{"formula": "VCo3Si5", "sg": "I-4m2, No. 119", "case": "neutral vanadium-on-Co antisite defect (next to 8 Si), 36-atom cell", "xc": "PBEsol", "density of states within about 0.4 eV of the Fermi energy [states/eV per atom]": 0.425}